Fe12GaN4 (space group No. 204) by r2SCAN meta-GGA → V/N 10.9 Å^3/atom
HfPtGa (space group F-43m) by r2SCAN meta-GGA → V/N 19.6 Å^3/atom
La2YbSb4 (space group No. 115) by r2SCAN meta-GGA → V/N 33.2 Å^3/atom
VNi2Ru (space group No. 123) by r2SCAN meta-GGA → V/N 11.8 Å^3/atom